Formula & System & Method & Remark & Result \\
\hline
surface reaction NH3_ads → NH2_ads + H_ads on Ir(111) with 1.9 × 10¹⁴ cm⁻² of preadsorbed CH2CHCH2 & A = 1.03 nm² & rev-vdW-DF2 & this method missed its lab check on clean surfaces' barriers & activation energy from the adsorbed reactant 1.19 eV; reverse activation barrier from the separately adsorbed products 0.96 eV; transition-state energy relative to that on the clean surface, both referenced to the gas phase 0.20 eV \\
CH3OH* → CH3* + OH* on Ru(0001) precovered with 5.9 O atoms/nm² & A = 1.02 nm² & optB88-vdW//rev-vdW-DF2 & the same calculation in rev-vdW-DF2 missed its lab check on clean surfaces' barriers & activation energy from the adsorbed reactant 1.93 eV; reverse activation barrier from the separately adsorbed products 1.74 eV; E_TS − E(gas-phase reactant) 0.85 eV; transition-state energy relative to that on the clean surface, both referenced to the gas phase -0.04 eV \\